DFT results

Calculations on ZrNiGa [P-62m] with r2SCAN+SOC yield a N(E) within ~0.4 eV of EF of 0.434 states/eV per atom.
Calculations on a neutral Al-on-Ti antisite defect (AlTi) in Al5 Ni2 Ta1 Ti2 [P4/mbm, #127] (40 atoms/cell) with DFT-r2SCAN yield a N(E) within ~0.4 eV of EF of 0.575 states/eV per atom.
Calculations on a neutral Al-on-Cu antisite in CoCuAl2 [Fm-3m] (32-atom cell) with BEEF-vdW yield a N(E) within ~0.4 eV of EF of 0.488 states/eV per atom.
With DFT-PBEsol, we obtain for a neutral Ga vacancy (site 2 of 4) in AgIn2Ga9 [P4/mmm] (24-atom cell) a N(E) within ~0.4 eV of EF of 0.395 states/eV per atom.
Calculations on C3 Hf1 Ti2 [I4/mmm, #139] with mBEEF yield a N(E) within ~0.4 eV of EF of 0.133 states/eV per atom.
Calculations on Fe1 Sb2 Zr6 [P-62m, #189] with DFT-HSE06 yield a N(E) within ~0.4 eV of EF of 0.655 states/eV per atom.
Calculations on Cd substituting for Y in Y2BiO2 [I4/mmm] (25% Cd) with DFT-r2SCAN yield a N(E) within ~0.4 eV of EF of 0.214 states/eV per atom.
Calculations on a neutral Ga-on-Ge antisite defect (GaGe) (site 5 of 5) in Ga1 Ge7 Ti4 [C2, #5] (48 atoms/cell) with DFT-HSE06 yield a N(E) within ~0.4 eV of EF of 0.233 states/eV per atom.
Calculations on a neutral La monovacancy (VLa) in Ba1 La2 Mg3 [P4/mmm, #123] (24 atoms/cell) with optB88-vdW yield a N(E) within ~0.4 eV of EF of 1.078 states/eV per atom.
Calculations on a neutral Ti-on-Ir antisite in Ti3Ir2Ga3 [P-62m] (24-atom cell) with TASK yield a N(E) within ~0.4 eV of EF of 0.582 states/eV per atom.
Calculations on C2 Nb1 Ta1 [P31m, #157] with rMS-RPBEl yield a N(E) within ~0.4 eV of EF of 0.494 states/eV per atom.
Calculations on Sc3HfAl8 [Cm] with DFT-HSE06 yield a N(E) within ~0.4 eV of EF of 0.356 states/eV per atom.
Calculations on Ga1 Ti2 [Cmcm, #63] with DFT-PBEsol yield a N(E) within ~0.4 eV of EF of 1.048 states/eV per atom.
With r2SCAN+rVV10, we obtain for a neutral Pd monovacancy (VPd) (site 3 of 5) in Au1 Pd14 Zr1 [P4/mmm, #123] (32 atoms/cell) a N(E) within ~0.4 eV of EF of 1.153 states/eV per atom.
Calculations on Co1 Si1 Ti1 [P-62m, #189] with DFT-HSE06 (remark: doubtful: the average over energy may be far from the value at the Fermi level itself, and can even change the other way) yield a N(E) within ~0.4 eV of EF of 0.321 states/eV per atom.
Calculations on a neutral In vacancy in RhPdCuIn [F-43m] (32-atom cell) with DFT-r2SCAN yield a N(E) within ~0.4 eV of EF of 0.671 states/eV per atom.
Calculations on a neutral Mo monovacancy (VMo) (next to 2 S and 4 Se) in Mo3 Re1 S6 Se2 [Pmm2, #25] (24 atoms/cell) with r2SCAN+D3(BJ) yield a N(E) within ~0.4 eV of EF of 0.544 states/eV per atom.
With DFT-HSE06, we obtain for a neutral Rh vacancy (14-fold site) in Rh3Ga4 [R-3m] (28-atom cell) a N(E) within ~0.4 eV of EF of 0.360 states/eV per atom.
With DFT-PBEsol, we obtain for a Sb-for-As substitution (SbAs) in As2 Mn3 Si1 Ti3 [P-62m, #189] (1 out of 6) (remark: doubtful: the cells may be in different spin or electronic states, so their differences needn't come from the stated change) a N(E) within ~0.4 eV of EF of 0.663 states/eV per atom, a degree of spin polarisation around EF of -0.73 %, a net spin magnetisation per cell of 2.742 Bohr magnetons and a largest on-site spin moment of 0.549 Bohr magnetons.
With HSEsol, we obtain for a Cl-for-O substitution (ClO) (6-fold site) in Ir1 Mg1 Na2 O4 [P2/m, #10] (1 out of 16) a N(E) within ~0.4 eV of EF of 0.009 states/eV per atom, a net spin magnetisation per cell of 3 Bohr magnetons and a largest on-site spin moment of 0.586 Bohr magnetons.
With DFT-r2SCAN, we obtain for Ta8Ag [C2/m] a N(E) within ~0.4 eV of EF of 0.850 states/eV per atom.
Calculations on a neutral Ir monovacancy (VIr) in Ir2 Nb1 Ru1 [P4/mmm, #123] (32 atoms/cell) with SOGGA yield a N(E) within ~0.4 eV of EF of 0.766 states/eV per atom.
With DFT-r2SCAN, we obtain for a Hf-for-Au substitution (HfAu) in L12-ordered Au3Cu (8.33% Hf substitution) a N(E) within ~0.4 eV of EF of 0.373 states/eV per atom.
With DFT-r2SCAN, we obtain for a neutral Y monovacancy (VY) (next to 1 Ge, 2 S and 3 Se) in Ge2 S1 Se3 Y6 [P-1, #2] (36 atoms/cell) a N(E) within ~0.4 eV of EF of 0.218 states/eV per atom.